Calculated properties

Within rev-vdW-DF2, N diffusion along the coincidence interface of Ir(111) with two sheets of graphene (surface cell ratio 13:16, relative rotation 13.9°, residual graphene strain -0.5% / -0.5%) (remark: the same calculation in r2SCAN missed its lab check; an idealized interface) is found to have a ΔE_sub of N relative to the most stable N state there of 1.31 eV and an excess energy of N on an interstitial site over the most favorable N configuration there of 0.00 eV.